According to r2SCAN+rVV10, initially bare wurtzite ZnO(10-10), after adsorbing 6.0 HCl per nm² (1.34 nm² cell) (remark: from a provisional projection) has an initial-state average ICOHP of the back bonds to Zn left unbroken, for surface O that gains 1 added H neighbours of -2.56 eV and an average O-Zn back-bond ICOHP after surface modification (unbroken bonds, surface O with 1 added H) of -1.64 eV.